DFT results

GGA-PBEsol gives Al2GaNiRh2Ti3 (Amm2) an average volume per atom of 14.3 Å³/atom.

r²SCAN gives NiAl (P3m1) a density of states N(E) averaged over approximately E_F ± 0.2 eV of 0.554 states/eV per atom, a Drude ħω_p (rms average over x, y and z) of 4.140 eV, a free-carrier plasma energy in the ab plane of 4.171 eV, an unscreened plasma frequency along c of 4.076 eV, an orientation-averaged ρλ product of 12.64 10⁻¹⁶ Ω m² and an ab-plane ρ × λ of 11.50 10⁻¹⁶ Ω m².

BEEF-vdW predicts that InAlK2Te4 (I-42m) has a conduction-band effective mass of 0.38 mₑ.

HSE gives IrPtAg2Cu6 (Pm) a density of states N(E) averaged over approximately E_F ± 0.4 eV of 0.317 states/eV per atom.

GGA-PBEsol predicts that ZnAgMg (Imma) has a calculated band-gap energy of 0.00 eV.

GGA-PBEsol gives PdBaO3 (P6_3mc) (ε_[11-20] = +2.4%, uniaxial) a static dielectric constant of 15.4.

r²SCAN predicts that Sr3Ba3As2PBr3 (Cm) has an average volume per atom of 35.6 Å³/atom.

r²SCAN gives MgZn4Se3Te2 (R3m) (-2% biaxial strain in the (0001) plane) a lowest q = 0 optical phonon frequency ν_opt (minus sign if imaginary) of 27.41 cm⁻¹.